Crystal, System, Method, Wiberg bond order from Ce to the ligand's alcohol O, Lowest Wiberg bond order from Ce to the ligand's carboxyl O, Highest Wiberg bond order from Ce to the ligand's carboxyl O, Lowest Wiberg bond order from Ce to water, Highest Wiberg bond order from Ce to water
aqueous-phase [Ce(C6H6O7)(H2O)5]2+, "square antiprismatic, singlet, ligand bound by 1 alcohol O and 2 carboxyl O, protonated at carboxyl O ×2; ligand, in any protonation state: citrate", ωB97M-V/SMD//B3LYP-D4 with no outer waters, 1.23, 0.33, 0.66, 0.37, 0.40